Computed values

r²SCAN run on ZrRhGa5 (P4/mmm) finished: bulk modulus = 119 GPa
r²SCAN run on intermetallic Mn2Ni4Zn3 (P-3m1) finished: imaginary part of the interband dielectric function at 3 eV = 13, imaginary part of the interband dielectric function at 5 eV = 5.9
r²SCAN run on V2Te3 (vanadium telluride) (P2_1/m) finished: DOS at E_F with SOC = 0.18 per eV per atom
r2SCAN+rVV10 run on RbGdZnS3 (rubidium gadolinium zinc sulfide) (Cmcm) finished: energy separation to the next valence band of the same spin = 0.00 eV
r2SCAN shifted to the HSE06 gap run on Zr2Ni2GaBi (I-42d) finished: long-wavelength refractive index = 4.60, clamped-ion dielectric permittivity ε(∞) = 21.1, index of refraction n for 589 nm light = 4.63, birefringence in the long-wavelength limit = 0.010, birefringence at a wavelength of 589 nm = 0.319, direct absorption onset at α = 1 μm⁻¹ = 0.90 eV
r²SCAN run on IrTa(PO4)3 (P1) finished: net magnetization = 0.051 T
r2SCAN+rVV10 run on KGdZnSe3 (Cmcm) finished: energy separation to the next valence band of the same spin = 0.00 eV
r2SCAN+rVV10 run on C12H12N2O5 (P-1) finished: first-neighbor distance r(H–O) = 1.03 Å, first-neighbor distance r(C–H) = 1.08 Å, first-neighbor distance r(O–N) = 1.23 Å, first-neighbor distance r(C–O) = 1.33 Å, closest C–C contact distance = 1.37 Å
r2SCAN+rVV10 run on Cs2LiCeAt6 (Fm-3m) finished: first-neighbor distance r(Li–At) = 3.00 Å, first-neighbor distance r(Ce–At) = 3.18 Å, first-neighbor distance r(Cs–At) = 4.37 Å
r2SCAN+U run on Mg3Ti4(PO4)6 (P-1) finished: VB effective density of states at 300 K = 1.3e+21 cm^-3, energy separation to the next valence band of the same spin = 0.00 eV, energy separation between the spin-up and spin-down valence-band maxima = 2.44 eV
HSE run on AcNpN2I (P21/m) finished: calculated lowest direct bandgap = 2.29 eV
r²SCAN run on BaCuZnAl (R3m) finished: elastic constant C11 = 118 GPa, elastic constant C12 = 34.3 GPa, elastic constant C13 = 15.8 GPa, elastic constant C33 = 84.5 GPa, elastic constant C44 = 8.3 GPa, elastic constant C14 = -2.3 GPa
r²SCAN run on intermetallic Ba2Zn2In (Immm) finished: free-carrier plasma frequency = 3.51 eV, Fermi-surface rms average of v_F = 4.57 ×10⁵ m/s, product of electrical resistivity ρ and carrier mean free path λ = 19.5 ×10⁻¹⁶ Ω m², minimum plasma energy ħω_p = 1.95 eV, maximum Drude plasma frequency = 4.32 eV, best-axis ρλ = 12.9 ×10⁻¹⁶ Ω m²
r²SCAN run on Ba5Nb5O14 (barium niobium oxide) (P2/m) finished: bulk modulus of elasticity = 155 GPa
r2SCAN+U run on La2NiCoO6 (lanthanum nickel cobalt oxide) (P2_1/c) finished: La 5d orbital occupancy per atom = 1.1, VBM-referenced center of mass of the occupied La 5d partial DOS = -3.18 eV, La 4f orbital occupancy per atom = 0.2, VBM-referenced center of mass of the occupied La 4f partial DOS = -2.26 eV, Ni 3d orbital occupancy per atom = 8.1, VBM-referenced center of mass of the occupied Ni 3d partial DOS = -3.26 eV
r²SCAN run on intermetallic La2Pd2Sn (P4/mbm) finished: bare conduction-electron plasma energy E_p = 3.55 eV, smallest principal Drude plasma energy ħω_p = 3.19 eV, energy of the lowest plasmon mode = 12.12 eV, localised surface plasmon Q factor (−ε_1/ε_2) for 633 nm light = 0.07, percentage of solar radiation absorbed by an opaque slab = 46 %, luminous transmittance T_lum for a 10 nm thin film = 36 %